Calculations on a CuYP2Se6 monolayer with the CuInP2S6 prototype structure (in a form with no polar shift, on its own relaxed lattice) with r2SCAN+rVV10 (remark: not checked against measurements) yield a ΔE relative to the polar state of 61.62 meV per 10-atom cell.

With DFT (PBEsol), we obtain for a CuAlP2Se6 monolayer with the CuInP2S6 prototype structure (in a form with no polar shift, on the polar form's lattice) (remark: not checked against measurements) a ΔE relative to the polar state of 0.73 meV per 10-atom cell.

With r2SCAN+rVV10, we obtain for a CuInP2S6-type monolayer of CuSbP2S6 (second-lowest form kept from a search in a 2×1 cell, on the polar form's lattice, space group P21) (remark: not checked against measurements; only roughly relaxed, and may have returned to the polar or another known form) a ΔE relative to the polar state of 32 meV per 10-atom cell, a size of the electrostatic potential jump across it of 0.00 V and a thickness from atomic positions (z_max − z_min) of 4.35 angstrom.